1. near-interface Ge dangling-bond defect backed by one Ge and two Si at SiO2 on relaxed Si0.5Ge0.5(001), 0.9 Å into the Si0.5Ge0.5 from interface 1, total charge 0, reaction: Ge• + H2S → Ge-SH + H: HSE06 (remark: one path at one site in one model; the released atom ends up bonded, not free; r2SCAN's zero-point terms may not suit the hybrids; not checked against measurements) ETS relative to neutral DB + H2S(g) 1.22 eV